Formula, Case, Theory, Remark, Molecular ΔE_ads (negative for binding) [eV]
a-Ta₂O₅ with a surface OH coverage of 4.7 per nm², "tricarbonyl(trimethylenemethane)ruthenium adsorbed on a full inhibitor layer of acetylacetone (enol) (bound by Hacac + OH* → C5H7O2* + H2O; 3.1 per nm²), less one molecule per cell,, 1.27 nm² supercell", HSE06-D3(BJ)//r2SCAN+rVV10, not checked against measurements; one patch of a glass that a learned potential made; the slab has a lower form, -0.95